Simulation summary

compound & case & method & remark & result \\
\hline
SiH$_4$ adsorbed on Si-terminated Mo$_3$Si(110) precovered with 5.9 I per nm² & 1.35 nm² cell & r2SCAN+rVV10//rev-vdW-DF2 & the same calculation in rev-vdW-DF2 missed its lab check on clean surfaces & adsorption energy E$_{ads}$ (negative = bound) -0.17 eV \\
Si$_2$H$_6$ on clean GaAs(110) & coverage 0.74 per nm², intact & RPBE-D3//r2SCAN+rVV10 & the same calculation in r2SCAN+rVV10 missed its lab check & adsorption energy (negative if bound) -0.47 eV \\